First-principles data

MACE-MPA-0 (machine-learned potential) gives KCaBiI6 (P312) a second-order elastic constant C44 of 2.56 GPa, a polycrystalline Poisson's ratio ν (Hill average) of 0.326, a polycrystalline longitudinal sound velocity of 1.743 km s⁻¹, a shear sound speed (polycrystalline) of 0.885 km s⁻¹ and a θ_D from elastic constants of 80.59 K.
PET-OMat-S+D3(BJ) (machine-learned potential) predicts that In3GaB2P6 (P3m1) has a second-order elastic constant C44 of 29.89 GPa, a polycrystalline Poisson's ratio ν (Hill average) of 0.318, a calculated Vickers hardness (empirical relation) of 5.341 GPa, a polycrystalline longitudinal sound velocity of 5.485 km s⁻¹, a shear sound speed (polycrystalline) of 2.835 km s⁻¹ and a θ_D from elastic constants of 350.8 K.
PET-MAD-S 1.6 (machine-learned potential) gives Ti3Mo5 (P4mm) a second-order elastic constant C44 of 29.82 GPa, a polycrystalline Poisson's ratio ν (Hill average) of 0.364, a polycrystalline longitudinal sound velocity of 5.145 km s⁻¹, a shear sound speed (polycrystalline) of 2.376 km s⁻¹ and a θ_D from elastic constants of 315.4 K.
DFT (PBEsol) predicts that CdRhNiHg (F-43m) has a second-order elastic constant C44 of 85.27 GPa, a polycrystalline Poisson's ratio ν (Hill average) of 0.363, a polycrystalline longitudinal sound velocity of 4.153 km s⁻¹, a shear sound speed (polycrystalline) of 1.924 km s⁻¹ and a θ_D from elastic constants of 259.1 K.
MACE-MPA-0 (machine-learned potential) gives Sc2GeSb (R-3m) a second-order elastic constant C44 of 39.96 GPa, a polycrystalline Poisson's ratio ν (Hill average) of 0.376, a polycrystalline longitudinal sound velocity of 4.137 km s⁻¹, a shear sound speed (polycrystalline) of 1.842 km s⁻¹ and a θ_D from elastic constants of 216.6 K.
PET-OMAD-S (machine-learned potential) gives Ba2AuP (R-3m) a second-order elastic constant C44 of 21.79 GPa, a polycrystalline Poisson's ratio ν (Hill average) of 0.283, a polycrystalline longitudinal sound velocity of 2.781 km s⁻¹, a shear sound speed (polycrystalline) of 1.530 km s⁻¹ and a θ_D from elastic constants of 155.3 K.
PET-OMAD-S (machine-learned potential) predicts that GaAl2PAs2 (P3m1) has a second-order elastic constant C44 of 33.44 GPa, a polycrystalline Poisson's ratio ν (Hill average) of 0.272, a calculated Vickers hardness (empirical relation) of 5.780 GPa, a polycrystalline longitudinal sound velocity of 5.643 km s⁻¹, a shear sound speed (polycrystalline) of 3.160 km s⁻¹ and a θ_D from elastic constants of 373.8 K.
PET-OMat-S (machine-learned potential) predicts that TiZr4Zn3 (P4/mmm) has a second-order elastic constant C44 of 65.98 GPa, a polycrystalline Poisson's ratio ν (Hill average) of 0.346, a polycrystalline longitudinal sound velocity of 4.599 km s⁻¹, a shear sound speed (polycrystalline) of 2.230 km s⁻¹ and a θ_D from elastic constants of 278.9 K.
SevenNet-0 (machine-learned potential) predicts that Cs3Cd2Cl7 (I4/mmm) has a second-order elastic constant C44 of 6.69 GPa, a polycrystalline Poisson's ratio ν (Hill average) of 0.329, a polycrystalline longitudinal sound velocity of 3.075 km s⁻¹, a shear sound speed (polycrystalline) of 1.553 km s⁻¹ and a θ_D from elastic constants of 161.3 K.
MACE-MPA-0 (machine-learned potential) predicts that Pd2AgSn (P4/mmm) has a second-order elastic constant C44 of 37.22 GPa and a polycrystalline Poisson's ratio ν (Hill average) of 0.410.
DFT (PBEsol) predicts that Hf2Ti2P (P-3m1) has a second-order elastic constant C44 of 58.43 GPa, a polycrystalline Poisson's ratio ν (Hill average) of 0.385, a polycrystalline longitudinal sound velocity of 4.195 km s⁻¹, a shear sound speed (polycrystalline) of 1.816 km s⁻¹ and a θ_D from elastic constants of 230.7 K.
PET-OMAD-S (machine-learned potential) gives NbMoSi (P-62m) a second-order elastic constant C44 of 119.4 GPa, a polycrystalline Poisson's ratio ν (Hill average) of 0.277, a polycrystalline longitudinal sound velocity of 6.593 km s⁻¹, a shear sound speed (polycrystalline) of 3.663 km s⁻¹ and a θ_D from elastic constants of 491.0 K.
DFT (PBEsol) predicts that Sc3AgAl2 (P4/mmm) has a second-order elastic constant C44 of 76.18 GPa, a polycrystalline Poisson's ratio ν (Hill average) of 0.307, a polycrystalline longitudinal sound velocity of 5.556 km s⁻¹, a shear sound speed (polycrystalline) of 2.930 km s⁻¹ and a θ_D from elastic constants of 365.1 K.
MACE-MPA-0 (machine-learned potential) gives Sr3La4O9 (R32) a second-order elastic constant C44 of 22.93 GPa, a polycrystalline Poisson's ratio ν (Hill average) of 0.347, a polycrystalline longitudinal sound velocity of 4.965 km s⁻¹, a shear sound speed (polycrystalline) of 2.400 km s⁻¹ and a θ_D from elastic constants of 301.5 K.
PET-OMAD-S (machine-learned potential) predicts that NiCo3Si4 (R3) has a second-order elastic constant C44 of 102.2 GPa, a polycrystalline Poisson's ratio ν (Hill average) of 0.288, a polycrystalline longitudinal sound velocity of 7.370 km s⁻¹, a shear sound speed (polycrystalline) of 4.019 km s⁻¹ and a θ_D from elastic constants of 606.6 K.
PET-MAD-S 1.6 (machine-learned potential) gives Sr3SeTe2 (P-3m1) a second-order elastic constant C44 of 30.90 GPa, a polycrystalline Poisson's ratio ν (Hill average) of 0.240, a polycrystalline longitudinal sound velocity of 3.865 km s⁻¹, a shear sound speed (polycrystalline) of 2.260 km s⁻¹ and a θ_D from elastic constants of 227.8 K.
PET-MAD-S 1.6+D3(BJ) (machine-learned potential) predicts that ZrTi3F8 (R3m) has a second-order elastic constant C44 of 2.67 GPa, a highest Γ-point phonon frequency of the simulation cell of 571.0 cm^-1, a mixing energy relative to TiF2 and ZrF2 in the R3m structure of 18.20 meV per atom and a polycrystalline Poisson's ratio ν (Hill average) of 0.273.
MACE-MPA-0 (machine-learned potential) predicts that MgZn6Se5Te2 (R3m) has a second-order elastic constant C44 of 16.61 GPa, a polycrystalline Poisson's ratio ν (Hill average) of 0.314, a polycrystalline longitudinal sound velocity of 3.924 km s⁻¹, a shear sound speed (polycrystalline) of 2.043 km s⁻¹ and a θ_D from elastic constants of 229.6 K.
DFT (PBEsol) predicts that BaNiIn (P-6m2) has a second-order elastic constant C44 of 10.51 GPa, a polarization-averaged intraband plasma energy of 4.098 eV, a basal-plane Drude plasma energy ħω_p of 4.426 eV, a c-axis Drude plasma frequency of 3.346 eV, a direction-averaged ρλ of 15.64 10⁻¹⁶ Ω m² and a basal-plane ρλ of 14.64 10⁻¹⁶ Ω m².
PET-OMat-S (machine-learned potential) gives SnSi2Ge3 (I-4m2) a second-order elastic constant C44 of 48.48 GPa, a polycrystalline Poisson's ratio ν (Hill average) of 0.232, a calculated Vickers hardness (empirical relation) of 5.887 GPa, a polycrystalline longitudinal sound velocity of 5.006 km s⁻¹, a shear sound speed (polycrystalline) of 2.957 km s⁻¹ and a θ_D from elastic constants of 336.4 K.
MACE-MPA-0 (machine-learned potential) predicts that Ti3VC2Si2 (P3m1) has a second-order elastic constant C44 of 129.0 GPa, a polycrystalline Poisson's ratio ν (Hill average) of 0.240, a polycrystalline longitudinal sound velocity of 8.247 km s⁻¹, a shear sound speed (polycrystalline) of 4.826 km s⁻¹ and a θ_D from elastic constants of 685.9 K.
PET-OMat-S (machine-learned potential) predicts that Mg2TaIn (P4/mmm) has a second-order elastic constant C44 of 68.03 GPa, a polycrystalline Poisson's ratio ν (Hill average) of 0.198, a polycrystalline longitudinal sound velocity of 4.590 km s⁻¹, a shear sound speed (polycrystalline) of 2.816 km s⁻¹ and a θ_D from elastic constants of 342.4 K.
PET-OMat-S (machine-learned potential) predicts that Ga2AlB2Sb5 (R3m) has a second-order elastic constant C44 of 29.98 GPa, a polycrystalline Poisson's ratio ν (Hill average) of 0.256, a calculated Vickers hardness (empirical relation) of 5.069 GPa, a polycrystalline longitudinal sound velocity of 4.413 km s⁻¹, a shear sound speed (polycrystalline) of 2.526 km s⁻¹ and a θ_D from elastic constants of 285.2 K.
PET-OMat-S (machine-learned potential) predicts that RuSi2Al6 (P-62m) has a second-order elastic constant C44 of 18.92 GPa, a polycrystalline Poisson's ratio ν (Hill average) of 0.365, a polycrystalline longitudinal sound velocity of 6.038 km s⁻¹, a shear sound speed (polycrystalline) of 2.783 km s⁻¹ and a θ_D from elastic constants of 370.5 K.
PET-MAD-S 1.6 (machine-learned potential) gives Rb2SeCl4Br2 (I4/mmm) a second-order elastic constant C44 of 10.19 GPa, a polycrystalline Poisson's ratio ν (Hill average) of 0.273, a polycrystalline longitudinal sound velocity of 2.687 km s⁻¹, a shear sound speed (polycrystalline) of 1.500 km s⁻¹ and a θ_D from elastic constants of 159.6 K.
PET-OMat-S (machine-learned potential) predicts that NbPt2Ni (I-4m2) has a second-order elastic constant C44 of 117.7 GPa, a polycrystalline Poisson's ratio ν (Hill average) of 0.331, a polycrystalline longitudinal sound velocity of 4.807 km s⁻¹, a shear sound speed (polycrystalline) of 2.414 km s⁻¹ and a θ_D from elastic constants of 327.6 K.
PET-MAD-S 1.6 (machine-learned potential) predicts that Ca2CdZn2Te5 (I-4m2) has a second-order elastic constant C44 of 2.95 GPa and a polycrystalline Poisson's ratio ν (Hill average) of 0.414.
PET-OMAD-S (machine-learned potential) predicts that HgGaS2 (I4/mcm) has a second-order elastic constant C44 of 16.17 GPa, a polycrystalline Poisson's ratio ν (Hill average) of 0.284, a polycrystalline longitudinal sound velocity of 3.296 km s⁻¹, a shear sound speed (polycrystalline) of 1.809 km s⁻¹ and a θ_D from elastic constants of 216.4 K.
PET-OMat-S (machine-learned potential) gives Ta2BeNb3 (R-3m) a second-order elastic constant C44 of 47.31 GPa, a polycrystalline Poisson's ratio ν (Hill average) of 0.379, a polycrystalline longitudinal sound velocity of 4.578 km s⁻¹, a shear sound speed (polycrystalline) of 2.021 km s⁻¹ and a θ_D from elastic constants of 263.5 K.
MACE-MPA-0 (machine-learned potential) gives SrIrRhO6 (P312) a second-order elastic constant C44 of 24.65 GPa, a polycrystalline Poisson's ratio ν (Hill average) of 0.332, a polycrystalline longitudinal sound velocity of 4.453 km s⁻¹, a shear sound speed (polycrystalline) of 2.235 km s⁻¹ and a θ_D from elastic constants of 305.7 K.
PET-MAD-S 1.6 (machine-learned potential) gives Li2RaPbSe4 (I-42m) a second-order elastic constant C44 of 14.14 GPa, a polycrystalline Poisson's ratio ν (Hill average) of 0.291, a polycrystalline longitudinal sound velocity of 2.952 km s⁻¹, a shear sound speed (polycrystalline) of 1.601 km s⁻¹ and a θ_D from elastic constants of 171.9 K.
EAM (force field) predicts that Zr4PdPt (P4/mmm) has a second-order elastic constant C44 of 60.62 GPa, a polycrystalline Poisson's ratio ν (Hill average) of 0.402, a polycrystalline longitudinal sound velocity of 4.290 km s⁻¹, a shear sound speed (polycrystalline) of 1.738 km s⁻¹ and a θ_D from elastic constants of 212.4 K.